First-principles data

7-cation-layer α-Al2O3(0001) slab (corundum, R-3c) in vacuum, indexed with a 4.8 × 4.8 × 13.0 Å unit cell, 2×2 lateral cell, unpassivated faces, 2 Mg at Al sites plus 1 vacant O site per 78 Å² cell, dopants in the outermost cation layer by LDA on r2SCAN+rVV10 geometries (remark: the same calculation in r2SCAN+rVV10 missed its lab check) => segregation energy from the film's middle (negative if favorable) -0.544 eV per Mg